V_O near the interfaces of SiO₂ on the two polar faces of 4H-SiC, depth 3.8 Å in a-SiO₂ from interface 2 with the C face (0001̄) of 4H-SiC, site with 2 Si neighbours
functional: HISS
remark: one site in one model; the same calculation in HSE06 missed its lab check
(+2/0) charge transition level above the VBM of 4H-SiC: 1.85 eV